r²SCAN+rVV10 gives the reaction O-Sb(OEt)2* + Sb(SiMe3)3 → O-Sb(OEt)(Sb(SiMe3)2)* + SiMe3(OEt) (ligand swap with a co-reactant; following O-H* + Sb(OEt)3 → O-Sb(OEt)2* + EtOH; the grafted Sb is bonded to one O of the surface) on α-cristobalite SiO2(101) with 4.9 single silanols per nm² (1.63 nm² cell) a TS distance between the two Sb atoms that become bonded of 3.07 Å, a R(Si-O) in the transition-state geometry, new bond of 1.88 Å, a d(Sb–Si) at the TS (bond cleaved) of 3.13 Å, a d(Sb–O) at the TS (bond cleaved) of 2.12 Å and a lower bound on the size of the imaginary frequency along the reaction coordinate at the TS of 73 cm-1.